Simulation summary

compound & space group & system & theory & remark & E$_{vac}$ − E$_{F}$ [eV] & measured \\
\hline
CoNi$_{2}$ & P$\bar{3}$m1, #164 & (0001)-oriented surface, 12.0 Å thick film & vdW-DF & - & 4.59 & - \\
B2 HfRu & Pm$\bar{3}$m, #221 & (110)-oriented surface, 9.2 Å thick film & PBE & - & 4.42 & - \\
TiNbSi4 & F222 & (110) surface, 8.4 Å film & PBE & - & 4.19 & - \\
NbW4 & Fmmm & (010) surface, 9.0 Å film & PBE & - & 4.31 & - \\
orthorhombic Ni$_{2}$Ge & - & (010)-oriented surface, 5.7 Å thick film & PBEsol & - & 4.86 & - \\
B2 LiAg & - & (110)-oriented surface, 11.2 Å thick film & PBE & - & 3.51 & - \\
rock-salt YN & Fm$\bar{3}$m, #225 & (110)-oriented surface, 5.2 Å thick film & PBEsol & - & 2.89 & - \\
PtNi$_{3}$Al$_{4}$ & P4/mmm, #123 & (110)-oriented surface, 8.2 Å thick film & PBEsol & - & 4.82 & - \\
L12 Fe$_{3}$Pt & - & (111)-oriented surface, 4.2 Å thick film & PW91 & - & 4.60 & - \\
TiN & - & (110)-oriented surface, 4.5 Å thick film & PBE & - & 3.22 & TiN (Fm-3m): work function 3.74 eV \\
RhO$_{2}$ & P4$_{2}$/mnm, #136 & (100)-oriented surface, 8.9 Å thick film & LDA & - & 6.74 & - \\
TiCrS$_{4}$ & P2/m, #10 & 2D sheet, 1L & rev-vdW-DF2 & doubtful & 6.09 & - \\
KNi$_{2}$S$_{2}$ & I4/mmm, #139 & (101)-oriented surface, 3.7 Å thick film & PBE & - & 4.36 & - \\
L11 PtCu & R-3m & (11-20) surface, 8.1 Å film & PBEsol & - & 5.01 & - \\
BaSi & - & (100)-oriented slab, t ≈ 7 Å, outermost Ba atoms replaced with Ca & r²SCAN+D4 & - & 3.56 & - \\
Sn2Si3C4Ge & P3m1 & (11-20) surface, 5.2 Å film & revPBE & - & 4.47 & - \\